A sheet of In$_{4}$Te$_{2}$SeS (space group Cm, #8) (2-layer stack) was studied in rev-vdW-DF2 (remark: doubtful), where its EA equals 4.62 eV.
Within DFT (PBEsol), a fluorine-on-oxygen substitution in ZnO (space group P4$_{2}$/mnm, #136) (substituted fraction x = 1/16) is found to have an a-axis lattice constant of 5.553 Å, a unit-cell parameter c of 3.260 Å, an average distance from the dopant site to its 4 nearest neighbors of 2.177 Å and a relative change in volume per atom of 1.900 %.
SiCO$_{4}$ (space group Cc, #9) was studied in MACE-MPA-0 (machine-learned potential), where its frequency of the lowest Γ-point optical mode (negative values denote imaginary frequencies) equals 48.09 cm-1.
Within rev-vdW-DF2, Ge$_{2}$As$_{2}$Te$_{5}$ (space group P$\bar{3}$m1, #164) is found to have an a-axis lattice constant of 4.149 Å and a unit-cell parameter c of 16.68 Å. When Ge2As2Te5 (P-3m1) is measured, a = 4.084, c = 17.01 Å (trigonal).
MoO$_{3}$ (space group P4/nmm, #129) was studied in PET-OMat-S (machine-learned potential), where its highest zone-center phonon frequency of the computed cell equals 934.6 cm-1.
Within DFT (PBEsol), Mg$_{3}$Zn$_{3}$S$_{5}$Se (space group P3m1, #156) is found to have an a-axis lattice constant of 3.919 Å and a unit-cell parameter c of 19.30 Å.
Within optB88-vdW, a (100) slab of ZrTiSi$_{2}$ (space group Pmn2$_{1}$, #31) (7.5 Å thick film) is found to have a DOS near E$_{F}$ (about ±0.2 eV) of 0.627 states/eV per atom.
Within r2SCAN meta-GGA, a (100) slab of marcasite-type OsSb$_{2}$ (14.9 Å thick film) is found to have a WF of 4.64 eV.
The (11-20) surface of CoNiCu (space group P3m1) (3.7 Å film) was studied in DFT (PBEsol), where its DOS near E$_{F}$ (about ±0.2 eV) equals 1.292 states/eV per atom, its near-E$_{F}$ spin polarization equals -72.87 % and its maximum local spin moment equals 1.873 μB.
Within PBE+D3(BJ), Cd$_{3}$HgCl$_{5}$Br$_{3}$ (space group Cm, #8) is found to have a m$_{e}$* of 0.43 m₀.
The (11-20) surface of FeRh2Ni (space group P-6m2) (5.2 Å film) was studied in DFT (PBEsol) (remark: doubtful), where its mean NN distance equals 2.369 Å, its distance between the top and bottom atomic planes of the slab equals 3.940 Å and its shortest interatomic distance d$_{min}$ equals 2.270 Å.
Within DFT-LDA, a sheet of HfSnS$_{2}$Se$_{2}$ (space group P2/m, #10) (1L) is found to have a WF of 6.04 eV.
Within DFT (PBEsol), BaGa$_{2}$ (space group P4/nmm, #129) is found to have a DOS near E$_{F}$ (about ±0.4 eV) of 0.315 states/eV per atom.
Within r2SCAN meta-GGA, a (110) slab of xenotime-type ScPO$_{4}$ (4.7 Å thick film) (remark: doubtful: it includes the strain energy of another functional's geometry) is found to have a surface energy of 1.00 J m⁻².
TiMoGe$_{2}$Si$_{2}$ (space group F222, #22) was studied in DFT-LDA, where its DOS near E$_{F}$ (about ±0.2 eV) equals 0.489 states/eV per atom.
Within DFT-LDA, the (110) surface of MgO (space group Fm-3m) (8.8 Å film) is found to have a valence band maximum below the vacuum level of 4.93 eV. In experiments on MgO (Fm-3m), the ionisation energy is 9.1 eV (UPS).
Within PET-OMat-S (machine-learned potential), InAl2P2As (space group P3m1) is found to have a volume of 23.5 Å3/atom.
Within DFT (PBEsol), the (100) surface of Ag2CuSn (space group Pmn21) (9.2 Å film) is found to have a WF of 4.52 eV.
Within PET-OMat-S (machine-learned potential), the (100) surface of MnP-type FeP (space group Pnma) (7.6 Å film) (remark: not the ground state) is found to have a surface energy of 2.32 J m⁻².
Li$_{3}$Zn$_{2}$SbO$_{6}$ (space group C2/m, #12) was studied in DFT (PBE), where its a-axis lattice constant equals 5.320 Å, its lattice parameter b equals 9.157 Å and its unit-cell parameter c equals 5.260 Å.
The (110) surface of zinc-blende InP (space group F-43m) (18.7 Å film) was studied in DFT (PBEsol), where its EA equals 4.25 eV. Experimentally, it has an electron affinity of 4.38 eV (single crystal, (110) face, photoelectric threshold minus gap).
Within r2SCAN meta-GGA, a (10$\bar{1}$0) slab of CoCuSn$_{2}$ (space group P$\bar{3}$m1, #164) (6.9 Å thick film) (remark: doubtful: it includes the strain energy of another functional's geometry) is found to have a surface energy of 1.15 J m⁻².
A (11$\bar{2}$0) slab of InAlN$_{2}$ (space group P3m1, #156) (8.3 Å thick film) was studied in HSE06@PBE, where its theoretical electronic band gap equals 1.80 eV. In the lab, Al0.5In0.5N (alloy, wurtzite, P63mc) shows an optical gap of 2.56 eV (film, sputtered on sapphire, degenerate n-type 10^20-10^21 cm-3, Burstein-Moss shifted).
Within DFT (PBE), a (110) slab of BaMg$_{2}$N$_{2}$ (space group P2/m, #10) (5.4 Å thick film) (remark: doubtful: the cells may differ in a second way, such as a distortion that only some of them made, so their differences needn't come from the stated change) is found to have a WF of 2.36 eV.